First-principles data

At the WC level, Hg4SeS3 [P-43m] shows a ΔH_mix relative to HgS (F-43m) and HgSe (F-43m) of 4.500 meV/atom.